Calculated properties

Q: What does r²SCAN give for Fe$_{6}$CoAl (Cmmm)?
A: The average atomic basin volume of iron from Bader analysis is 12.5 Å^3, the average atomic basin volume of cobalt from Bader analysis is 12.1 Å^3 and the average atomic basin volume of aluminum from Bader analysis is 8.1 Å^3.

Task: estimate the r²SCAN+rVV10 result for Cs$_{2}$NaTlAs$_{2}$ (Ibam).
Answer: average atomic basin volume of cesium from Bader analysis 40.7 Å^3, average atomic basin volume of sodium from Bader analysis 10.3 Å^3, average atomic basin volume of thallium from Bader analysis 26.2 Å^3 and average atomic basin volume of arsenic from Bader analysis 41.6 Å^3

Task: estimate the r²SCAN result for V$_{7}$Rh$_{6}$ (R-3m).
Answer: average atomic basin volume of vanadium from Bader analysis 11.4 Å^3 and average atomic basin volume of rhodium from Bader analysis 17.4 Å^3

Task: estimate the r²SCAN result for Sm$_{3}$AuO$_{6}$ (P-1).
Answer: average atomic basin volume of samarium from Bader analysis 15.3 Å^3, average atomic basin volume of gold from Bader analysis 18.1 Å^3 and average atomic basin volume of oxygen from Bader analysis 13.4 Å^3

Q: What does r²SCAN give for Ca2Co7P4 (Pmn21)?
A: The average atomic basin volume of calcium from Bader analysis is 11.7 Å^3, the average atomic basin volume of cobalt from Bader analysis is 11.7 Å^3 and the average atomic basin volume of phosphorus from Bader analysis is 15.9 Å^3.

Task: estimate the r²SCAN result for LaNi$_{4}$Si (Cmmm).
Answer: average atomic basin volume of lanthanum from Bader analysis 19.0 Å^3, average atomic basin volume of nickel from Bader analysis 13.0 Å^3 and average atomic basin volume of silicon from Bader analysis 13.8 Å^3

Task: estimate the r²SCAN result for Ca2Mg (Cmcm).
Answer: average atomic basin volume of calcium from Bader analysis 22.9 Å^3 and average atomic basin volume of magnesium from Bader analysis 53.1 Å^3

Task: estimate the r²SCAN+rVV10 result for Ba$_{2}$U$_{3}$S$_{9}$ (C2/c).
Answer: average atomic basin volume of barium from Bader analysis 26.6 Å^3, average atomic basin volume of uranium from Bader analysis 18.8 Å^3 and average atomic basin volume of sulfur from Bader analysis 30.7 Å^3

Q: What does r²SCAN+rVV10 give for Ba$_{2}$HgTe$_{2}$F$_{2}$ (P-4m2)?
A: The average atomic basin volume of barium from Bader analysis is 25.4 Å^3, the average atomic basin volume of mercury from Bader analysis is 28.1 Å^3, the average atomic basin volume of tellurium from Bader analysis is 42.9 Å^3 and the average atomic basin volume of fluorine from Bader analysis is 14.9 Å^3.

Task: estimate the r²SCAN+rVV10 result for HfZr$_{2}$Se$_{6}$ (P-3m1).
Answer: average atomic basin volume of hafnium from Bader analysis 13.1 Å^3, average atomic basin volume of zirconium from Bader analysis 13.2 Å^3 and average atomic basin volume of selenium from Bader analysis 31.6 Å^3

Q: What does r²SCAN give for Sc$_{5}$Mg$_{2}$Ir$_{2}$Pd (P4/mbm)?
A: The average atomic basin volume of scandium from Bader analysis is 13.1 Å^3, the average atomic basin volume of magnesium from Bader analysis is 15.9 Å^3, the average atomic basin volume of iridium from Bader analysis is 38.4 Å^3 and the average atomic basin volume of palladium from Bader analysis is 32.8 Å^3.

Q: What does r²SCAN give for Mg2Zn (P-62m)?
A: The average atomic basin volume of magnesium from Bader analysis is 7.9 Å^3 and the average atomic basin volume of zinc from Bader analysis is 41.3 Å^3.

Q: What does r²SCAN give for Zr2CoNi (P-1)?
A: The average atomic basin volume of zirconium from Bader analysis is 14.8 Å^3, the average atomic basin volume of cobalt from Bader analysis is 17.7 Å^3 and the average atomic basin volume of nickel from Bader analysis is 17.4 Å^3.

Q: What does r²SCAN+U give for FeV$_{2}$O$_{4}$ (C2/c)?
A: The average atomic basin volume of iron from Bader analysis is 11.4 Å^3, the average atomic basin volume of vanadium from Bader analysis is 7.9 Å^3 and the average atomic basin volume of oxygen from Bader analysis is 12.2 Å^3.

Task: estimate the r²SCAN result for Zr3Ta2Ge3 (P63/mcm).
Answer: average atomic basin volume of zirconium from Bader analysis 16.7 Å^3, average atomic basin volume of tantalum from Bader analysis 16.5 Å^3 and average atomic basin volume of germanium from Bader analysis 21.5 Å^3

Q: What does r²SCAN+rVV10 give for Sr3MgP (Pm-3m)?
A: The average atomic basin volume of strontium from Bader analysis is 26.2 Å^3, the average atomic basin volume of magnesium from Bader analysis is 82.3 Å^3 and the average atomic basin volume of phosphorus from Bader analysis is 44.5 Å^3.